{"compound": "SrCaTi4O10", "space_group": "P1", "method": "MACE-MPA-0 (machine-learned potential)", "remark": "without LO-TO splitting", "highest Γ-point phonon frequency [cm-1]": 862}
{"compound": "SrLa2RuO6", "space_group": "R-3", "method": "SevenNet-l3i5 (machine-learned potential)", "remark": "without LO-TO splitting", "highest Γ-point phonon frequency [cm-1]": 588}
{"compound": "La3PtPd8 intermetallic", "space_group": "No. 166", "method": "PET-OMAD-S (machine-learned potential)", "remark": "without LO-TO splitting", "highest Γ-point phonon frequency [cm-1]": 247}
{"compound": "BeAg2GeO4", "space_group": "I-4", "method": "PBEsol", "remark": "without LO-TO splitting", "highest Γ-point phonon frequency [cm-1]": 774}
{"compound": "NiAuAgSn2 intermetallic", "space_group": "No. 156", "method": "PBEsol", "remark": "without LO-TO splitting", "highest Γ-point phonon frequency [cm-1]": 190}
{"compound": "zirconium chromium nitride (Zr4CrN5)", "space_group": "No. 166", "method": "MACE-MPA-0 (machine-learned potential)", "remark": "without LO-TO splitting", "highest Γ-point phonon frequency [cm-1]": 473}
{"compound": "Mg4PdCu3 intermetallic", "space_group": "No. 123", "method": "HSE06", "remark": "without LO-TO splitting", "highest Γ-point phonon frequency [cm-1]": 278}
{"compound": "niobium germanide (Nb2Ge3)", "space_group": "No. 12", "method": "PET-OMat-S (machine-learned potential)", "remark": "without LO-TO splitting", "highest Γ-point phonon frequency [cm-1]": 268}
{"compound": "Hf5RhIr4 intermetallic", "space_group": "No. 123", "method": "MACE-MPA-0 (machine-learned potential)", "remark": "without LO-TO splitting", "highest Γ-point phonon frequency [cm-1]": 142}
{"compound": "uranium cobalt germanide (UCo2Ge2)", "space_group": "No. 139", "method": "PBEsol", "remark": "without LO-TO splitting", "highest Γ-point phonon frequency [cm-1]": 305}
{"compound": "Co2Pd5Ni5 intermetallic", "space_group": "No. 12", "method": "SevenNet-0 (machine-learned potential)", "remark": "without LO-TO splitting", "highest Γ-point phonon frequency [cm-1]": 243}
{"compound": "Ni2CuIn4", "space_group": "R-3m", "method": "PBEsol", "remark": "without LO-TO splitting", "highest Γ-point phonon frequency [cm-1]": 230}
{"compound": "Ag3PTe4", "space_group": "No. 215", "method": "MACE-MPA-0 (machine-learned potential)", "remark": "without LO-TO splitting", "highest Γ-point phonon frequency [cm-1]": 263}
{"compound": "ordered Cd0.5Zn0.5Pd", "space_group": "No. 225", "method": "MACE-MPA-0 (machine-learned potential)", "remark": "without LO-TO splitting", "highest Γ-point phonon frequency [cm-1]": 163}
{"compound": "Al4In2N3As3", "space_group": "No. 156", "method": "PET-OMat-S (machine-learned potential)", "remark": "without LO-TO splitting", "highest Γ-point phonon frequency [cm-1]": 694}
{"compound": "Sc4PdAg3", "space_group": "P4/mmm", "method": "PBEsol", "remark": "without LO-TO splitting", "highest Γ-point phonon frequency [cm-1]": 236}
{"compound": "cadmium orthogermanate", "space_group": "No. 139", "method": "MACE-MPA-0 (machine-learned potential)", "remark": "without LO-TO splitting", "highest Γ-point phonon frequency [cm-1]": 661}
{"compound": "TiRuRhAl intermetallic", "space_group": "No. 216", "method": "PBEsol", "remark": "without LO-TO splitting", "highest Γ-point phonon frequency [cm-1]": 325}
{"compound": "lanthanum yttrium scandium oxide (La3Y2ScO9)", "space_group": "No. 156", "method": "MACE-MPA-0+D3(BJ) (machine-learned potential)", "remark": "without LO-TO splitting", "highest Γ-point phonon frequency [cm-1]": 584}
{"compound": "titanium cobalt nickel silicide (TiCo2NiSi5)", "space_group": "No. 156", "method": "MACE-MPA-0 (machine-learned potential)", "remark": "without LO-TO splitting", "highest Γ-point phonon frequency [cm-1]": 356}
{"compound": "Sc2GeO5", "space_group": "C2/c", "method": "r2SCAN", "remark": "without LO-TO splitting", "highest Γ-point phonon frequency [cm-1]": 848}
{"compound": "LuNiIn2 intermetallic", "space_group": "No. 63", "method": "PET-OMat-S (machine-learned potential)", "remark": "without LO-TO splitting", "highest Γ-point phonon frequency [cm-1]": 197}
{"compound": "C12H6Se6", "space_group": "C2/c", "system": "at 8 GPa", "method": "r2SCAN+D3(BJ)", "remark": "without LO-TO splitting", "highest Γ-point phonon frequency [cm-1]": 3272}
{"compound": "PtCuGaZn intermetallic", "space_group": "No. 216", "method": "MACE-MPA-0 (machine-learned potential)", "remark": "without LO-TO splitting", "highest Γ-point phonon frequency [cm-1]": 164}
{"compound": "ordered Sr2.5Ca0.5Hg2", "space_group": "No. 123", "method": "PET-OMat-S (machine-learned potential)", "remark": "without LO-TO splitting", "highest Γ-point phonon frequency [cm-1]": 121}
{"compound": "B7Bi3As2Sb2", "space_group": "No. 160", "method": "PET-MAD-S 1.6 (machine-learned potential)", "remark": "without LO-TO splitting", "highest Γ-point phonon frequency [cm-1]": 680}
{"compound": "Pd4Au5 intermetallic", "space_group": "No. 12", "method": "EAM (force field)", "remark": "without LO-TO splitting", "highest Γ-point phonon frequency [cm-1]": 162}
{"compound": "cubic NbCaO3", "method": "PET-OMat-S (machine-learned potential)", "remark": "without LO-TO splitting", "highest Γ-point phonon frequency [cm-1]": 635}
{"compound": "Fe2Ir4Cu3 intermetallic", "space_group": "No. 12", "method": "PET-OMat-S (machine-learned potential)", "remark": "without LO-TO splitting", "highest Γ-point phonon frequency [cm-1]": 236}
{"compound": "HgCd2Se2Te", "space_group": "No. 8", "method": "PET-OMat-S (machine-learned potential)", "remark": "without LO-TO splitting", "highest Γ-point phonon frequency [cm-1]": 171}
{"compound": "cesium indium selenide (CsInSe3)", "space_group": "No. 9", "method": "PET-OMAD-S (machine-learned potential)", "remark": "without LO-TO splitting", "highest Γ-point phonon frequency [cm-1]": 268}
{"compound": "Ni7Al intermetallic", "space_group": "No. 225", "method": "SevenNet-0 (machine-learned potential)", "remark": "without LO-TO splitting", "highest Γ-point phonon frequency [cm-1]": 324}